DFT results

formula	system	functional	remark	result
the aqueous oxidation of the Si-Si bond of Si(AsH2)(SiH3)(OH)-SiH3 (a cluster model of silicon with arsenic) by H2O2	3 further explicit waters, etchant at 1 mol/L, multistep oxidation	r2SCAN-D4/SMD//B3LYP-D4	this method missed its lab check	log10 of the Eyring rate constant per bond (s⁻¹) at 25 °C and 1 M etchant 1.2
monoclinic ZrO2	substitutional molybdenum on the zirconium site (Mo_Zr), charge +1, spin 1/2, about C1 symmetry, nucleus: O with 1 Mo at 2.09 Å and 3 Zr at 2.19 to 2.34 Å, 2.09 Å from the atom with the most spin	hybrid DFT (HSE06)	-	isotropic hyperfine interaction with the oxygen-17 nucleus 0.14 MHz; ¹⁷O anisotropic HFCC A_aniso (A∥ = A_iso + 2A_aniso) -5.60 MHz; nuclear quadrupole coupling constant of ¹⁷O -2.99 MHz; EFG asymmetry parameter η 0.19; Voronoi spin population of the atom 0.031 electrons; p-projected spin magnetization within the atom's PAW sphere 0.012 electrons
Si–O bond scission in Si(OSiH3)(OH)2-OH, a molecular model of SiO2, via acidic hydrolysis with H3O⁺ in water	extra explicit waters: 3, etchant: 1 M, mechanism: associative	ωB97M-V/C-PCM//B3LYP-D4	this method missed its lab check; probably too high, as the hydronium must stay beside the bond	Gibbs energy of activation at 25 °C taken as the largest increase from the reactants or any preceding minimum 74.1 kJ mol⁻¹; log10 of the Eyring rate constant per bond (s⁻¹) at 25 °C and 1 M etchant -0.2
amorphous In-Ga-Zn oxide (In:Ga:Zn = 1:2:1)	Ga atom (neighbours O at 1.78, 1.79 and 1.89 Å; nearest metal Zn at 2.73 Å; 1.83 Å from the defect) at an O vacancy with one H 3.8 Å away (charge 0; as H on metal; the missing O was bonded to 1 In and 2 Ga; the metals nearest to the vacant site are In at 1.5 Å, Ga at 1.8 Å, Zn at 2.3 Å, Ga at 2.8 Å and Zn at 3.7 Å)	HSE06 on r2SCAN geometries	a learned potential made the glass; this form is never the stable one in HSE06	s-orbital spin population in the atom's PAW sphere 0.026 electrons; p-projected spin density integrated over the atomic PAW sphere 0.066 electrons; on-site d spin population (PAW sphere) 0.017 electrons